(100) surface of Si0.5Ge0.5 with each dimer capped by OH at silicon and H at germanium, the groups alternating sides along the row, In atom (in C2H6In; bonded to 2 C, and to O of the surface) of the adsorbed product of the step O-H* + InMe3 → O-InMe2* + CH4, coverage 0.82 × 10¹⁴ cm⁻² by r2SCAN ΔSCF on r2SCAN+rVV10 geometries (remark: its lab check passed, but had no case like this; one random arrangement of the alloy; its calibration, in a metal, may not carry over; the product may have lower forms) => In 3d5/2 binding energy (referenced to the vacuum level of the adsorbate-free surface, calibrated to one measured line) 449.55 eV
bare bixbyite In2O3(111), surface In atom (bonded to 5 O, and to F of the adsorbate; 1.0 Å below the adsorbate-free surface's top heavy atom; one of 4 alike) beside reacted NF3 (split into NO (with O from the slab, on O) and 3 × F (on In)), coverage 0.56 per nm² by HSE06 ΔSCF on r2SCAN+rVV10 geometries (remark: its lab check passed, but had no case like this; its calibration, in a metal, may not carry over; other products may be lower) => In 3d5/2 binding energy (referenced to the vacuum level of the adsorbate-free surface, calibrated to one measured line) 449.75 eV
clean InP(110) surface, surface In atom (bonded to 2 P, and to N of the adsorbate; 0.7 Å below the adsorbate-free surface's top heavy atom) beside reacted NF3 (split into N (on In and P), 2 × F (on P) and F (on In)), coverage 0.68 × 10¹⁴ cm⁻² by PBEsol ΔSCF on r2SCAN+rVV10 geometries (remark: its lab check passed, but had no case like this; its calibration, in a metal, may not carry over; other products may be lower) => In 3d5/2 binding energy (referenced to the vacuum level of the adsorbate-free surface, calibrated to one measured line) 449.81 eV